r2SCAN+rVV10 run on fcc Ag(100)/orthorhombic Al₄CO₄(010) stack, lattice match 2 (remark: this method failed a lab check: work of separation) finished: ideal work of separation = 0.754 J/m2
r2SCAN+rVV10 run on hexagonal NbSe₂(0001)/hexagonal AlN(101̄0) stack (remark: this method failed a lab check: work of separation) finished: ideal work of separation = 0.781 J/m2
r2SCAN+rVV10 run on rhombohedral SrZrN₂(101̄4)/orthorhombic GeS(001) stack finished: ideal work of separation = 1.12 J/m2, shortest nearest-neighbor distance across the interface = 1.85 Å
r2SCAN+rVV10 run on hexagonal Mg(0001)/cubic PrB₆(111) stack finished: ideal work of separation = 1.16 J/m2, shortest nearest-neighbor distance across the interface = 2.40 Å, ΔΦ (Mg relative to PrB₆) = -0.141 eV
r2SCAN+rVV10 run on β′-TaRu(101)/fcc Cu(110) stack, lattice match 2 finished: ideal work of separation = 3.83 J/m2, shortest nearest-neighbor distance across the interface = 2.51 Å, ΔΦ (TaRu relative to Cu) = 0.0895 eV
r2SCAN+rVV10 run on Pca21 ZrO2(100) on C2/c BiVO4(010) finished: ideal work of separation = 2.21 J/m2, shortest nearest-neighbor distance across the interface = 2.26 Å, interface dipole Δ = -0.140 eV
r2SCAN+rVV10 run on hexagonal Ti(0001)/trigonal Ti₆O(101̄1) stack, lattice match 2 finished: ideal work of separation = 4.18 J/m2, shortest nearest-neighbor distance across the interface = 2.62 Å, ΔΦ (Ti relative to Ti₆O) = 1.09 eV
r2SCAN+rVV10 run on D022 NbGa₃(001)/MAX-phase Ti₂AlN(0001) stack finished: ideal work of separation = 4.68 J/m2, shortest nearest-neighbor distance across the interface = 2.62 Å, ΔΦ (NbGa₃ relative to Ti₂AlN) = -0.334 eV
r2SCAN+rVV10 run on I4/mcm Ba3SiO5(112) on F-43m SiC(110) finished: ideal work of separation = 1.31 J/m2, shortest nearest-neighbor distance across the interface = 1.67 Å, interface dipole Δ = -3.41 eV
r2SCAN+rVV10 run on Fm-3m TaC(100) on P-3m1 Ag2F(01-11) finished: ideal work of separation = 1.75 J/m2, shortest nearest-neighbor distance across the interface = 2.03 Å, ΔΦ (TaC relative to Ag₂F) = -1.03 eV
r2SCAN+rVV10 run on cubic TiC(100)/tetragonal ZnGa₂Te₄(100) stack (remark: this method failed a lab check: work of separation) finished: ideal work of separation = 0.259 J/m2
r2SCAN+rVV10 run on P63/mmc Sr(10-10) on Fm-3m TaN(100), fit 2 finished: ideal work of separation = 1.17 J/m2, shortest nearest-neighbor distance across the interface = 2.55 Å, ΔΦ (Sr relative to TaN) = -0.449 eV